| formula | symmetry | functional | remark | lowest plasmon energy for the electric field along the most conductive direction or averaged over directions [eV] |
|---|---|---|---|---|
| ThCoSn | P-62m | r2SCAN+rVV10, for the best-conducting or the mean polarisation | above a zero of ε1 at 0.47 eV that is too damped to count | 15.01 |
| Ca6Al2O | C2/m | r2SCAN, for the best-conducting or the mean polarisation | above a zero of ε1 at 1.11 eV that is too damped to count | 9.30 |
| W2N3 | P63/mmc | r2SCAN, for the best-conducting or the mean polarisation | above a zero of ε1 at 1.02 eV that is too damped to count | 16.06 |
| Zr4N | Cmce | r2SCAN, for the best-conducting or the mean polarisation | above a zero of ε1 at 0.29 eV that is too damped to count | 16.33 |